Within BLYP, AgPtMg2 in Fm-3m is found to have a V/N of 17.7 Å^3/atom.

Sn3Rh5 in Cmmm was studied in DFT (r2SCAN), where its V/N equals 16.0 Å^3/atom.

Within PET-MAD-S 1.6 (machine-learned potential), SnTiSe2Te2 in C2/m (remark: doubtful: it relaxed to a cell whose proportions differ from the given one's by over 8%) is found to have a V/N of 29.3 Å^3/atom.

ZrSi2C3 in Imm2 was studied in DFT (LDA), where its V/N equals 11.7 Å^3/atom.